Simulation summary

compound; symmetry; system; functional; remark; result
YScIn2N4 (yttrium scandium indium nitride); P4/mmm; +3.6% biaxial strain in the (001) plane, other dimensions held; revM11; doubtful; computed band gap 4.99 eV
PbSnSeTe; P2/m; -; r²SCAN; -; mean distance from Se to its 6 nearest neighbours 3.072 Å